DFT results

Task: estimate the Boltzmann equation in r2SCAN result for ZnCo3S4 [P3m1].
Answer: ratio of coherence conductivity κc to total lattice thermal conductivity κL at 300 K (BTE with the r2SCAN functional) 0.34 % and mean relative phonon linewidth at 300 K (BTE, r2SCAN) 1.14 %

Task: estimate the Boltzmann equation in r2SCAN result for ZnSb2 [I41/amd].
Answer: ratio of coherence conductivity κc to total lattice thermal conductivity κL at 300 K (BTE with the r2SCAN functional) 1.05 % and mean relative phonon linewidth at 300 K (BTE, r2SCAN) 0.88 %